At the PET-OMat-S (machine-learned potential) level, the (10-10) surface of Ru5Ir (space group P-62m) (16.2 Å film) shows a surface energy σ of 3.3 J/m².
At the G0W0+BSE level, K3ScH4F2 (space group P-1) shows an Eb (lowest direct exciton) of 2.112 eV, a lowest bright exciton energy of 4.476 eV and a BSE refractive index at 589 nm of 1.623.